Crystal  Symmetry  Case  Functional  Remark  Result
the gas-phase abstraction SiBr4 + SiCl3 → SiBr3 + SiBrCl3  -  -  ωB97X-D3(BJ)  -  Si–Br interatomic distance for the bond that reacts in the first reactant 2.18 Å; Mayer bond order of the reacting Si-Br bond in the first reactant 1.26; Si Hirshfeld charge (first reactant) 0.25 e
gas-phase dissociative electron attachment e⁻ + Ni(EtCp) → Ni + EtCp⁻  -  -  B2GP-PLYP-D3(BJ)//ωB97X-D3(BJ)  not checked against measurements  E_th (thermochemical, 0 K) 1.05 eV
titanium disilicide (TiSi₂)  Fddd, #70  Ti vacancy, a < b < c  RPBE  the same calculation in r2SCAN missed its lab check on diffusion in compounds  migration barrier along the a axis 3.56 eV; total activation enthalpy of diffusion along [100], ΔH_f + ΔH_m, at stoichiometry and 300 °C 5.87 eV; migration barrier along b 3.56 eV; Q_b (formation plus migration), stoichiometric composition at 300 °C 5.87 eV; migration energy along the c axis 3.56 eV; activation enthalpy for diffusion parallel to c, ΔH_f + ΔH_m, at stoichiometry and 300 °C 5.87 eV
amorphous HfO₂ bearing 6.7 OH groups per square nanometer  -  adsorbed product of the step O-H* + SiMe3(NMe2) → O-SiMe3* + HNMe2, at a coverage of 0.84/nm²  r²SCAN on r²SCAN+rVV10 geometries  one small patch, and a learned potential made the glass; the product may have lower forms  vacuum level with the adsorbate relative to that of the adsorbate-free surface 0.02 eV
intermediate in the aqueous oxidation of the Si-P bond of SiH2(OH)-PH2 (a cluster model of phosphorus-doped silicon) by HO2⁻  -  3 further explicit waters, etchant at 1 mol/L, multistep oxidation; at this point: adduct  ωB97M-V/SMD//B3LYP-D4  -  Si(central)–P(leaving) Wiberg index 0.71; intrinsic atomic orbital (IAO) charge on the Si center 1.11 e; IAO charge q(P) of the leaving atom -0.36 e
gaseous SiH2Ph  -  name: dihydrido(phenyl)silicon  ωB97X-D3(BJ)  -  E_ZPE 2.917 eV
bare TiN(100)  -  RuO4 adsorbed on a full inhibitor layer of butanethiol (bound by BuSH → C4H9S* + ½ H2; 5.6 per nm²), less one molecule per cell,, 1.78 nm² cell  r²SCAN+rVV10  not checked against measurements; its electronic state is in doubt; the adsorbed precursor is ionized, so this holds only at about one per cell; the reference layer relaxed to a lower form  adsorption energy of the intact molecule, negative when bound -0.86 eV
amorphous SiO₂ surface bearing 4.1 OH groups per nm²  -  reaction CHO2* + H2 → HCOOH + H* at a full inhibitor layer of HCOOH (bound by HCOOH + OH* → CHO2* + H2O; 4.1 per nm²), 1.45 nm² supercell, gas pressure 10 Pa  transition-state theory on optB88-vdW//r²SCAN+rVV10  r2SCAN+rVV10 missed its lab check on layers' densities and losses; one patch of a glass that a learned potential made; the loss may only thin the layer; the slab has a lower form  log10(r_net / s⁻¹) per site at 150 °C, competing reactions neglected -12.8; log10(r_net / s⁻¹) per site at 250 °C, competing reactions neglected -10.0; log10(r_net / s⁻¹) per site at 350 °C, competing reactions neglected -8.1; log10(r_net / s⁻¹) per site at 450 °C, competing reactions neglected -6.8
Ge3≡Ge• dangling bond near the GeO₂/Ge(111) interface  -  1.0 Å from interface 1 on the Ge side  hybrid DFT (HSE06)  one site in one model; this method failed its lab check on Si and SiC  spacing of the (q/q−1) and (q+1/q) charge transition levels, U_eff = ε(q/q−1) − ε(q+1/q), at q = 0 0.36 eV
gas-phase reaction Ni(Me-amd)2 → NiH(Me-amd) + CH3NC(CH3)NCH2  -  Me-amd: N,N'-dimethylacetamidinate  RPBE//ωB97M-V  the same calculation in ωB97M-V missed its lab check on main-group barriers; the saddle lies below the separated products; a bond opens before this saddle, over an unknown barrier; the products need a change of spin  activation enthalpy ΔH‡ at 298 K, one step 110.1 kJ/mol
bare Cu2O(111)  -  ordered monolayer of the carboxylic acid C7H6O2 (R-COOH → RCOO* + H*, R = phenyl, H* on a surface anion)  BEEF-vdW on rev-vdW-DF2 geometries  not checked against measurements; a non-stoichiometric surface may be more stable; a small difference, which magnifies errors; at one density or more, not every molecule is bonded to the surface; at one density or more, protons moved, so the layer isn't quite the equation's product; at one density or more, includes a rearrangement of the surface  incremental reaction energy per added molecule (3.23 → 4.84 nm⁻², negative if exothermic) -0.6 eV
La₂B₃Br  P6̄m2, #187  r2SCAN-relaxed structure  HSE06 + Boltzmann transport with a constant relaxation time  the same calculation in r2SCAN missed its lab check on Hall coefficients for a constant mean free path; the mean Hall coefficient's sign depends on the scattering that is assumed  ordinary R_H at 295 K (H ∥ a, low-field limit, negative if electron-like) 7.43 ×10⁻¹⁰ m³/C; ordinary part of the weak-field Hall coefficient at 295 K for H//c (R_H < 0 if electron-like) 36.8 ×10⁻¹⁰ m³/C; low-field ordinary Hall constant at 295 K, averaged over field directions (positive if hole-like) 17.2 ×10⁻¹⁰ m³/C
germanium (Ge)  -  As in an interstitial position, ground-state configuration along the migration path  DFT (r2SCAN)  a rival form or path lies close; this method missed its lab check  minimum principal component of the elastic dipole tensor for q = 0 (positive = expansive) 7.9 eV; intermediate eigenvalue of the elastic dipole tensor in charge state 0 (positive for lattice expansion) 10.8 eV; maximum eigenvalue of the elastic dipole tensor P_ij for q = 0 (positive = expansive) 21.0 eV
gallium-doped wurtzite Al₀.₇₅Sc₀.₂₅N (16.7% of cation sites)  -  (0001) layer under equibiaxial strain of -1%, one Al₂₈Sc₁₂Ga₈N₄₈ special quasi-random cell, domain-wall-free polarity inversion through the h-BN-like layered structure  r²SCAN+rVV10  this method missed its lab check; real films switch at far lower fields  E_c,int from the path's maximum slope, forward direction 32.8 MV/cm; backward intrinsic coercive field (maximum-slope estimate from the switching path) 32.6 MV/cm
layered hexagonal (held flat) AlN with Sc on 27.1% of the cation sites  -  clamped to the wurtzite phase's (0001) plane at 0% biaxial strain, one quasi-random Al35Sc13N48 cell  DFT-PBEsol  not checked against measurements  a lattice parameter 3.235 Å; lattice constant c 4.450 Å
clean W(110) surface  -  surface W atom (bonded to 10 W, and to B and 2 Cl of the adsorbate; 0.2 Å above the adsorbate-free surface's top heavy atom) beside reacted BCl3 (split into BCl (on W) and 2 × Cl (on W)), at a coverage of 0.88/nm²  RPBE ΔSCF on r²SCAN+rVV10 geometries  its lab check passed, but had no case like this; other products may be lower  binding energy of the W 4f7/2 photoemission line (zero at the Fermi level, calibrated using one measured line) 31.51 eV; tungsten 4f7/2 core-electron binding energy shift (ΔCEBE) from the same level in the substrate 0.11 eV
InGaZnO₄ (amorphous, quench rate = 3 K/ps)  -  Ga atom (bonded to 4 O; 3.46 Å from the defect) at an O vacancy holding two H (charge 0; as two H on metals; the missing O was bonded to 2 In and 1 Zn; nearest metals In at 2.0 Å, In at 2.1 Å, Zn at 2.2 Å, Ga at 2.9 Å and Zn at 3.3 Å)  HSE06 on r²SCAN geometries  such values missed their lab check; a learned potential made the glass  ⁷¹Ga QCC (C_Q) 16.8 MHz
an isolated pair of neutral Cr and Ru atoms  -  lowest electronic state found, relative to the separate atoms  scalar-relativistic MP2  not checked against measurements  V(r = 0.7 Å) 528.8 eV; V(r = 0.8 Å) 292.9 eV; V(r = 0.9 Å) 167.0 eV; V(r = 1 Å) 96.31 eV; V(r = 1.1 Å) 54.34 eV; V(r = 2 Å) -0.435 eV
hydrolytic cleavage of the Si–F bond in Si(OH)₂F-F in liquid water  -  3 additional explicit water molecules, pure water, associative mechanism  r²SCAN-D4/SMD//B3LYP-D4  this method missed its lab check  product-complex free energy at 25 °C, referenced to the free reactants 14.2 kJ/mol
amorphous indium zinc oxide with an atomic In:Zn ratio of 1:5  -  Zn atom (bonded to 5 O; to 4 O without the defect; 3.55 Å from the defect) at an O vacancy (charge 0; the missing O was bonded to 4 Zn; nearest metals Zn at 1.7 Å, Zn at 1.9 Å, Zn at 2.1 Å, Zn at 2.8 Å and Zn at 2.9 Å)  HSE06 on r²SCAN geometries  such values missed their lab check; a learned potential made the glass; it may ionize in a larger cell  electric quadrupole interaction constant C_Q(⁶⁷Zn) 17.5 MHz
amorphous In-Ga-Zn-O (In:Ga:Zn = 1:3:6)  -  O atom (bonded to 2 Ga and 1 Zn; 3.08 Å from the defect) at an O vacancy holding one H (charge +1; as H on metal; the missing O was bonded to 1 Ga and 3 Zn; nearest metals Ga at 1.7 Å, Zn at 2.1 Å, Zn at 2.4 Å, Zn at 2.8 Å and Zn at 3.3 Å)  DFT (r2SCAN)  such values missed their lab check; a learned potential made the glass  ¹⁷O quadrupolar coupling constant C_Q 5.38 MHz; quadrupole asymmetry parameter η 0.74
3C-silicon carbide  -  P-vacancy pair (P_Si–V_C), energetically preferred configuration in each charge state  hybrid DFT (HSE06)  not checked against measurements  relaxation volume in charge state +2 with the Fermi level at the valence band maximum -1.7 Å³; ΔV_rel (q = +2, E_F = E_C) -2.5 Å³; linear strain dependence of the formation energy under in-plane biaxial tension on (001), defect charge +2, Fermi level pinned at the valence band edge 32 meV/%; dE_f/dε for uniaxial stress ∥ [110] (ε > 0 in tension, q = +2, E_F = E_VBM, min. over orientations) -29 meV/%; max ∂E_form/∂ε for [110] uniaxial stress, tension positive, maximum taken over orientations, charge state q = +2, ε_F = VBM 63 meV/%
free-standing (110) slab of tetragonal (P42/nmc) ZrO₂ with 6 cation layers  -  indexing cell: 3.6 × 3.6 × 5.2 Å, adsorbate: O (as peroxide), coverage per face: 1 O per 26 Å² cell  LDA on r²SCAN+rVV10 geometries  not checked against measurements; it may have no barrier to the lower form; only metastable  specific surface energy (mean of both faces, relative to the crystal and free O2 at 0 K) 1.79 J m-2; ΔE vs. bulk m-phase (P21/c) and free O₂ at 0 K 547.6 meV per cation; ΔE_rxn for bare film + O₂ → surface peroxide, per O added (negative if exothermic) -0.596 eV; absolute value of the vacuum-level discontinuity across the film 0.00 eV
Rh_W point defect in suspended monolayer 2H-WS₂  -  -  hybrid DFT (HSE06)  such values missed their lab check  (2+/1+) charge transition level above the VBM -0.45 eV; (2+/1+) charge transition level below the CBM 2.81 eV; ε(+2/+1) − E_vac -6.56 eV; (1+/0) charge transition level above the VBM 0.58 eV; (1+/0) charge transition level below the CBM 1.78 eV; ε(+1/0) − E_vac -5.54 eV